Calculated properties

According to PBE, hexagonal BaAl2(10-11) surface [P6/mmm] has an electron work function of 3.08 eV.
According to VASP (PBEsol), SnO grown in a hydrogen ambient (10^−2 bar, 300 °C, anion share 1) with Na at a doping level of 10^18.5 cm⁻³ and given a post-growth anneal at 250 °C (remark: hydrogen from H2 or its compound with the anion, whichever gives it the lower chemical potential; an upper limit) has a log10(compensating charge concentration [cm^-3]) of 12.